DFT results

1. amorphous SiO2 with 4.1 OH per nm², reaction O-H* + Hf(NEtMe)4 → O-Hf(NEtMe)3* + HNEtMe (Hf(NEtMe)4 = tetrakis(ethylmethylamido)hafnium) at a full inhibitor layer of (dimethylamino)trimethylsilane (bound by SiMe3(NMe2) + H* → SiC3H9* + C2H7N; 2.8 per nm²), 1.45 nm² cell, gas at 10 Pa: transition-state theory on optB88-vdW//r²SCAN+rVV10 (remark: not checked against measurements; an unconfirmed saddle; one patch of a glass that a learned potential made; the separated products may be too high; the slab has a lower form; with estimated vibrations) log10 of the site-normalized net reaction rate in s⁻¹ at 150 °C, with competing channels neglected -18.4, log10 of the site-normalized net reaction rate in s⁻¹ at 250 °C, with competing channels neglected -16.4, log10 of the site-normalized net reaction rate in s⁻¹ at 350 °C, with competing channels neglected -15.0